Relaxed structures from a DFT study of the reaction SiH3N(CH3)2* → SiH2N(CH3)2* + H* on Si-terminated MnP-type RhSi(011) (axes b < a < c) precovered with 10.1 F per nm²

They can include metastable forms and reference structures, such as a clean host or a free molecule. Learned potentials proposed many of the starting structures, and made any amorphous part.

A slab (F16Rh48Si48), relaxed in rev-vdW-DF2 with the first 48 atoms held:
112
Lattice="13.2151 0 0 -5.5688 11.9845 0 0 0 25" pbc="T T F"
Si 12.645 1.027 6
Si 5.431 1.414 6
Si 7.949 4.023 6
Si 0.735 4.41 6
Si 3.253 7.019 6
Si 9.255 7.406 6
Si -1.443 10.016 6
Si 4.559 10.403 6
Rh 10.353 0.718 6.726
Rh 1.421 2.201 6.726
Rh 5.657 3.714 6.726
Rh 9.94 5.197 6.726
Rh 0.961 6.71 6.726
Rh 5.244 8.194 6.726
Rh -3.735 9.707 6.726
Rh 0.548 11.19 6.726
Rh 3.475 0.243 6.992
Rh 7.711 1.756 6.992
Rh -1.221 3.239 6.992
Rh 3.015 4.752 6.992
Rh 7.298 6.235 6.992
Rh -1.681 7.748 6.992
Rh 2.602 9.231 6.992
Rh 6.838 10.744 6.992
Si 3.701 2.543 7.718
Si 9.702 2.93 7.718
Si -0.995 5.539 7.718
Si 5.006 5.926 7.718
Si 7.524 8.535 7.718
Si 0.31 8.922 7.718
Si 2.828 11.531 7.718
Si -4.386 11.918 7.718
Si 0.161 2.173 8.795
Si 6.162 2.559 8.795
Si 8.68 5.169 8.795
Si 1.466 5.556 8.795
Si 3.984 8.165 8.795
Si -3.23 8.552 8.795
Si -0.712 11.161 8.795
Si 5.289 11.548 8.795
Rh 6.848 0.35 9.521
Rh 11.084 1.863 9.521
Rh 2.152 3.346 9.521
Rh 6.388 4.859 9.521
Rh -2.544 6.343 9.521
Rh 1.692 7.856 9.521
Rh 5.975 9.339 9.521
Rh -3.004 10.852 9.521
Rh 8.068 7.395 9.738
Rh -0.97 8.913 9.701
Rh 3.354 10.361 9.702
Rh 4.234 1.393 9.757
Rh 8.457 2.942 9.757
Rh -0.488 4.362 9.766
Rh 3.717 5.89 9.759
Rh 7.593 11.938 9.78
Si -0.264 6.707 10.443
Si 5.754 7.056 10.443
Si 1.065 10.068 10.449
Si 9.109 0.713 10.466
Si 1.969 1.123 10.499
Si 10.465 4.098 10.545
Si 8.241 9.713 10.485
Si 4.44 3.714 10.555
Si 11.694 0.68 11.606
Si 6.988 3.738 11.612
Si -2.45 9.791 11.632
Si 5.578 0.55 11.732
Si 0.809 3.383 11.654
Si 9.459 6.347 11.688
Si 2.235 6.681 11.708
Si 4.707 9.304 11.674
Rh -1.749 7.603 12.122
Rh 3.291 0.068 12.152
Rh 7.665 1.473 12.204
Rh 2.824 4.375 12.21
Rh 7.111 6.122 12.186
Rh 2.373 9.093 12.168
Rh 6.715 10.384 12.175
Rh 11.648 2.971 12.334
Rh 0.691 1.166 12.393
Rh 9.186 4.167 12.44
Rh 0.244 5.684 12.395
Rh 4.53 7.108 12.387
Rh 8.825 8.58 12.444
Rh -0.167 10.162 12.389
Rh 4.093 11.539 12.379
Rh 5.076 2.862 12.584
Si 0.442 7.957 13.253
Si 6.557 8.16 13.3
Si 1.844 11.227 13.271
Si 10.278 1.455 13.687
Si 5.922 4.832 13.784
Si 2.683 3.291 14.294
Si -4.113 10.023 14.255
F -2.862 11.111 14.264
F 1.49 2.126 14.386
Si -1.508 3.988 14.45
F 9.11 2.263 14.507
F 7.891 11.083 14.504
F -0.213 4.949 14.676
F 10.461 4.997 14.685
F 4.785 5.571 14.684
F 3.936 2.334 14.761
F 11.059 0.699 14.872
F 6.869 4.21 14.928
F 0.544 7.914 14.857
F 6.36 8.357 14.885
F 1.691 11.391 14.864
F 2.388 4.173 15.583
F -3.903 9.251 15.627
F 11.754 3.095 15.765
